{"compound": "a-SiO2 with 4.1 OH/nm²", "system": "reaction O-H* + O-GeCl3* → (O)2GeCl2* + HCl (later ligand exchange; following O-H* + GeCl4 → O-GeCl3* + HCl; the grafted Ge is bonded to one O of the surface), cell cross-section 1.45 nm² parallel to the surface", "method": "r2SCAN+rVV10", "remark": "one patch of a glass that a learned potential made", "E_ZPE(TS) − E_ZPE(initial state) [eV]": -0.12, "ZPE correction to the reaction energy, with separated products as the final state [eV]": -0.13}
{"compound": "bare Cu(111) slab", "system": "surface Cu atom (bonded to H and 9 Cu, and to Al of the adsorbate; 0.1 Å above the adsorbate-free surface's top heavy atom) beside the adsorbed product of the step AlHMe2 → AlMe2* + H*, at a coverage of 1.14/nm²", "method": "RPBE ΔSCF on r2SCAN+rVV10 geometries", "remark": "its lab check passed, but had no case like this; the product may have lower forms", "Cu 2p3/2 binding energy (referenced to the Fermi level, calibrated to one measured line) [eV]": 933.01, "binding energy offset of the copper 2p3/2 photoemission peak from the substrate's own peak [eV]": 0.20}
{"compound": "amorphous Si2N2O with 1.7 NH2, 3.4 OH and 3.4 NH per nm²", "system": "recoil ejection of NH from the surface, kick along the outward normal to the group NH as a whole, which has 2 N-Si bonds to the surface and whose N lies 1.94 Å below the highest atom, 1.18 nm² cell at 0 K, one trajectory after a recoil of 10.66 eV", "method": "r2SCAN molecular dynamics", "remark": "a learned potential made the glass", "m(NH) within the atomic spheres at t = 73.3 fs [μB]": 1.27, "m(NH) within the atomic spheres at t = 87.17 fs [μB]": 1.26}
{"compound": "ZnInGaO4", "space_group": "R3m", "system": "Y on Ga's site, ordered model, neutral, 1e20 defects/cm³", "method": "HSE06 (partly with r2SCAN force constants) + T-matrix and Boltzmann transport", "remark": "the same calculation in r2SCAN missed its lab check; the real, disordered material conducts heat much less well", "average phonon-defect relaxation rate 1/τ at 2 THz, force-constant change only [ns⁻¹]": 2.5}
{"compound": "4H-carborundum", "space_group": "P6_3mc", "system": "substitutional S impurity at the C site paired with a substitutional S impurity at the C site, 4H polytype, charge +1, spin 1/2, on the hexagonal site of C and the quasi-cubic site of C, about Cs symmetry, nucleus: S with 4 Si at 2.12 to 2.29 Å, part of the defect, 2.29 Å from the atom with the most spin", "method": "PBEsol on HSE06 geometries", "CQ(³³S) [MHz]": 4.23, "N↑ − N↓ in the atom's Voronoi cell [electrons]": 0.019}
{"compound": "HfO2:Gd (Pca2₁, 6.25% cation-site substitution, 1.56% of O sites vacant for charge balance)", "system": "Hf30Gd2O63 SQS supercell, one configuration, matched to the polar phase's (001) plane at -3% biaxial strain, own lowest-energy orientation", "method": "DFT-LDA", "remark": "not checked against measurements", "total energy difference with respect to the Pca2_1 ferroelectric film [meV per formula unit]": -62.7}
{"compound": "Co adatom on Ru(10-10)", "method": "transition-state theory on r2SCAN+rVV10 with PBEsol's prefactor", "remark": "this method missed its lab check on barriers; the slab's magnetism may be an artefact", "rate constant k_hop(25 °C) per path, second easiest direction [s⁻¹]": 3.3e-06, "rate constant k_hop(100 °C) per path, second easiest direction [s⁻¹]": 0.013, "rate constant k_hop(250 °C) per path, second easiest direction [s⁻¹]": 150, "rate constant k_hop(400 °C) per path, second easiest direction [s⁻¹]": 29000}
{"compound": "beta-gallium sesquioxide", "system": "H interstitial paired with an O interstitial, net spin moment: 1 μB for charge +2, 0 μB for charge +1", "method": "DD-r2SCAN", "remark": "the pair isn't bound at some charges; the host also self-traps holes; such values missed their lab check", "optical ionization energy (vertical) for hole detrapping from charge +2 [eV]": 3.39}
{"compound": "anatase cell of 16 TiO2 units with 1 of its titanium atoms replaced by carbon", "system": "fully relaxed, space group P1", "method": "r2SCAN+rVV10", "remark": "not checked against measurements", "average Ti bond length [angstrom]": 1.933, "effective CN of Ti atoms": 5.6, "average C bond length [angstrom]": 1.283, "effective CN of C atoms": 3}
{"compound": "Si migration along the fcc Rh Σ11 (113)[1-10] symmetric tilt GB", "method": "r2SCAN meta-GGA", "remark": "this method missed its lab check", "ΔE_seg (reference: most stable solute site in bulk Rh, negative = segregation favored) [eV]": -0.29}
{"compound": "gas-phase insertion TaH3Cp2 + SiCl2 → TaH2(SiHCl2)Cp2", "method": "PW6B95-D3(BJ)//ωB97X-D3(BJ)", "remark": "the same calculation in ωB97M-V missed its lab check on activation energies", "activation enthalpy at 298 K relative to the separated reactants on the singlet surface [kJ/mol]": -65.6}
{"compound": "Si2H6 adsorbate on a hydroxylated monoclinic HfO2(001) surface with a bridging OH coverage of 7.6 per nm²", "system": "molecular adsorption, coverage 0.95 nm⁻²", "method": "HSE06-D3//r2SCAN+rVV10", "remark": "not checked against measurements", "ΔE_ads (negative means binding) [eV]": -0.62}